With PET-MAD-S 1.6+D3(BJ) (machine-learned potential), we obtain for rhombohedral Sb$_2$Se$_2$Te (space group R3m) (+1.5% biaxial strain in the (0001) plane) (remark: without LO-TO splitting) a maximum zone-center phonon frequency (no LO-TO splitting) of 188 cm^-1.